[r2SCAN+rVV10] a-Si0.57Ba0.25Al0.12B0.06OxNy (N/(N+O) = 0.57) (remark: a learned potential made the glass): average bond distance = 2.145 angstrom, ΔE_form = -1.97 eV/atom
[r2SCAN+rVV10] a-Si0.41Ca0.25B0.19Al0.15OxNy (N/(N+O) = 0.1) (remark: a learned potential made the glass): average bond distance = 1.896 angstrom, ΔE_form = -2.85 eV/atom